| compound | space group | case | functional | remark | result |
|---|---|---|---|---|---|
| Ni2Al3 | P-3m1 | free-standing 0.42 nm diameter [0001] nanowire, 5 atoms per repeat, as Al3Ni2 | r²SCAN | not checked against measurements; magnetic here, unlike the bulk, perhaps spuriously | per-atom excess energy E_exc vs. bulk (0 K) 1.685 eV per atom; excess energy per unit nominal surface area at 0 K 2.10 J m-2 |
| polar o-HfO2 with 6.25% of the cations replaced by La and 1.56% of the O sites left vacant as compensation | - | (111) film at 0% biaxial strain, one quasi-random Hf30La2O63 cell, uniform polarization reversal with oxygen crossing the cation planes, through Pbcm | PBEsol | the same calculation in r2SCAN+rVV10 missed its lab check; real films switch at far lower fields | intrinsic coercive field from the maximum slope of the switching path, forward 18.8 MV/cm; ideal coercive field from the steepest point of the switching energy profile, backward 17.8 MV/cm |
| the reaction OCCH2CC(O)O* → CH2CC(O)O* + CO* on Ir(100) | - | - | harmonic transition-state theory on rev-vdW-DF2 | this method missed its lab check on barriers | log10(k_1/s⁻¹), forward step, T = 200 °C 5.9; log10(k_1/s⁻¹), forward step, T = 300 °C 7.3; log10(k_1/s⁻¹), forward step, T = 400 °C 8.3; log10 of the reverse rate constant in s⁻¹ at 300 °C, per site at unit coverages -0.8 |
| SiH2F(ads) on CoSi2(110) with Co/Si termination | - | - | rev-vdW-DF2 | this method missed its lab check | ΔE_form with HF, SiH4 and H2 gases as the energy reference -2.15 eV |
| a free-standing (111) film of 6 cation layers cut from polar orthorhombic (Pca21) ZrO2 | - | polar axis c, with 1 × (OH⁻ added on the positive face and H⁺ added on the negative face), doped with 2 Y for Zr and 1 O vacancy per 46 Å² cell, dopants in the outermost cation layer at the polarization's negative face | one-shot HSE06 on r²SCAN+rVV10 orbitals and geometries | the same calculation in r2SCAN+rVV10 missed its lab check; includes a lasting rearrangement of the host | energy of segregation from the film centre (negative if exothermic) -0.636 eV per Y |
| bare (111) facet of bixbyite-structured Y2O3 | - | reaction Y* + GeCl4(g) → [1 Ge in Y's place, with 1 Cl adsorbed]* + YCl3(g) at a top Y atom (originally bonded to 5 O), 1.94 nm² cell | HSE06-D3(BJ)//r²SCAN+rVV10 | not checked against measurements | reaction energy of the conversion -0.58 eV |
| bare Ag(111) | - | reaction Ti(NMe2)4 → Ti(NMe2)3* + NMe2* (dissociative adsorption), 1.15 nm² cell | RPBE//r²SCAN+rVV10 | r2SCAN+rVV10 missed its lab check on barriers | E_a (relative to the adsorbed state) 1.37 eV; apparent barrier referenced to separated reactants 2.93 eV; reverse reaction barrier 0.44 eV; E_a,overall (largest energy increase from any state to a later one) 2.93 eV |
| α-Al2O3 | R-3c, rhombohedral | gallium at the aluminum position neighboring magnesium at the aluminum position (GaAl–MgAl), charge 0, spin 1/2, about C1 symmetry, nucleus: Mg with 6 O at 1.94 to 2.07 Å, part of the defect, 2.02 Å from the atom with the most spin | PBEsol on HSE06 geometries | the isotropic part lacks core polarization | isotropic part of the ²⁵Mg hyperfine tensor 1.73 MHz; b(²⁵Mg) = (A∥ − a)/2 -0.20 MHz |
| Cu2O | Pn-3m, cubic | chlorine at the oxygen position neighboring chlorine at the oxygen position (ClO–ClO), charge 0, atom: Cu with 1 O at 2.03 Å, 1 Cl at 2.22 Å and 4 Cu at 2.41 to 2.49 Å, part of the defect | r²SCAN ΔSCF | such values missed their lab check, which had only other elements | Cu 2p core-level shift (CLS) referenced to the ideal bulk crystal 0.10 eV; initial-state contribution to the Cu 2p core-level shift relative to the perfect crystal 0.07 eV; final-state term of the Cu 2p CLS (referenced to the defect-free bulk) 0.03 eV |
| adsorbate-free Ru(0001) | - | band of the skeletal bend at N bonded to two C and two Ru (mixed with the antisymmetric Ru-N stretch of N bonded to two C and two Ru; skeletal bend at Ru bonded to N and 9 Ru; the lower in wavenumber of 2 such; one mode per cell) at the reacting site before the step SiMe3* → SiMe2* + Me* (earlier: SiMe3(NMe2) dissociates at its bond to NMe2), 1.0 nm² cell | rev-vdW-DF2 | such values missed their lab check in r2SCAN+rVV10 | harmonic normal-mode frequency 399 cm⁻¹ |
| AlN | - | zirconium at the aluminum position neighboring zirconium at the aluminum position (ZrAl–ZrAl), charge -1, spin 1/2, about Cs symmetry, nucleus: Al with 4 N at 1.87 to 1.89 Å, 2.82 Å from the atom with the most spin, mean of 2 alike | HSE06 | the isotropic part lacks core polarization | a_iso(²⁷Al) 1.00 MHz; ²⁷Al dipolar hyperfine coupling b (A_∥ = a_iso + 2b) 1.91 MHz |
| Ruddlesden-Popper Sr5Ti4O13 with 1 La for Sr and 1 Na for Sr in 2 formula units | - | lowest arrangement found, stress-free, space group P1, the ideal Ruddlesden-Popper cell's axes a ≤ b | r²SCAN+rVV10 | this method missed its lab check; functionals disagree on whether it's polar; the cell is polar, so this may be a frozen ferroelectric's response | frequency of the soft mode polarized along a 41 cm⁻¹; frequency of the b-polarised soft phonon 56 cm⁻¹; soft-mode frequency (E ∥ c) 346 cm⁻¹; a-axis soft-mode contribution normalized to the a-axis ionic dielectric constant 0.21; soft-mode dielectric strength normalised to the sum over all polar phonons (E ∥ b) 0.23; relative weight of the soft mode in the phonon part of the permittivity (E ∥ c) 0.43 |